First-principles data

isolated Pt atom adsorbed at the B-type ledge of Cu(111) (triangular microfacet geometry) by r2SCAN+rVV10 (remark: this method missed its lab check on metal adatoms; the adatom is metastable, as it's lower once it enters or rearranges the surface) → energy change on adsorbing a free atom at the step's foot (negative if bound) -5.875 eV